compound & symmetry & system & theory & remark & result \\
\hline
4H-CSi & - & complex of Mg incorporated on the Si sublattice and B incorporated on the C sublattice, on the quasi-cubic site of C and the quasi-cubic site of Si, net spin 1 μB at charge +2 and 2 μB at charge +1 & DD-r²SCAN & it has rearranged away from the named sites; one charge is never the lowest (negative U); the same atoms are lower as another defect; such barriers missed their lab check, and real ones can be far lower & Eb (Marcus), electron capture, q = +2 1.10 eV; activation barrier for capture of a hole at charge +1, Marcus model 0.70 eV \\
α-quartz O₂Si & P3₂21, No. 154 & complex of Zr incorporated on the Si sublattice and S incorporated on the O sublattice, net magnetization 1 μB (q = +3), 0 μB (q = +2), metastable geometry for q = +3 & r2SCAN & it has rearranged away from the named sites; an unsure charge correction; one charge would lose its carrier to a band; from an extrapolated curve; such barriers missed their lab check, and real ones can be far lower & activation barrier for capture of a hole at charge +2, Marcus model 0.73 eV \\